DFT results

Cd3S2Se [P2/m] by DFT-LDA (remark: doubtful) → density of states within about 0.4 eV of the Fermi level 0.135 states/eV per atom
Ba2PbOsO6 [#225], pressurized to 3 GPa by DFT (PBEsol) → density of states within about 0.2 eV of the Fermi level 0.496 states/eV per atom, spin polarisation near the Fermi level 87.20 %, largest spin moment on one atom 0.806 μB